Simulation summary

## Cd1 F1 P1 Zn1 (P6̄m2), (112̄0) slab, thickness t = 6.1 Å
DFT-LDA results
mean distance to the closest neighbouring atom: 2.252 Å
slab thickness between the outermost nuclei: 4.393 Å
shortest interatomic distance d_min: 2.225 Å

## Bi1 Hf1 Sb1 Sr1 (R3m), (112̄0) slab, thickness t = 8.5 Å
DFT (PBEsol) results
mean distance to the closest neighbouring atom: 2.926 Å
slab thickness between the outermost nuclei: 7.012 Å
shortest interatomic distance d_min: 2.763 Å

## wurtzite InSb (P63mc), (10-10) surface, 8.1 Å film
DFT (PBE) results
mean distance to the closest neighbouring atom: 2.835 Å
slab thickness between the outermost nuclei: 6.091 Å
shortest interatomic distance d_min: 2.798 Å

## hafnium nickel silicide HfNiSi₄ (R3̄m), (112̄0) slab, thickness t = 7.3 Å
DFT (PBEsol) results
mean distance to the closest neighbouring atom: 2.343 Å
slab thickness between the outermost nuclei: 5.699 Å
shortest interatomic distance d_min: 2.253 Å